compound & space group & functional & shear modulus (Hill average) [GPa] & Young's modulus (Hill average) [GPa] & Poisson's ratio (Hill average) & longitudinal speed of sound in a polycrystal [km/s] & transverse speed of sound in a polycrystal [km/s] \\
\hline
AuRb4I3 & Cmmm, #65 & PBEsol & 5.20 & 13.47 & 0.295 & 2.093 & 1.128 \\